First-principles data

When a ZrSSe (Se-Zr-S from the bottom) on SnSe2 bilayer in AbC BcA stacking (registry given bottom first, anions in caps, strained to a shared lattice constant a) is calculated with rev-vdW-DF2 (remark: not checked against measurements), the Δφ (electrostatic potential in vacuum, above minus below) is 129.3 mV, the in-plane rigid-layer mode frequency is 12.9 cm-1 and the rigid-layer LBM frequency is 30.7 cm-1.